PrAg2Ga2 (I4/mmm); PET-OMat-S (machine-learned potential); GH 22.50 GPa; isotropic Young's modulus in the Voigt–Reuss–Hill (VRH) scheme 61.30 GPa; elastic modulus C11 92.35 GPa; elastic modulus C12 60.80 GPa; elastic modulus C13 67.48 GPa; elastic modulus C33 92.18 GPa
Cs2LiLuI6 (P4/mmm), P4/mmm atomic arrangement with 67% mixed pairs; r²SCAN; calculated band-gap energy 3.2 eV
ordered ZnGa0.5Al0.5 (C2/m), under biaxial strain of -1.2% in the (001) plane; r²SCAN; strain energy per atom 2.588 meV/atom; average in-plane stress (tensile positive) -2.164 GPa
Zr4PtCu (I422), under biaxial strain of -1% in the (100) plane; MACE-MPA-0 (machine-learned potential); strain energy per atom 1.468 meV/atom; average in-plane stress (tensile positive) -1.199 GPa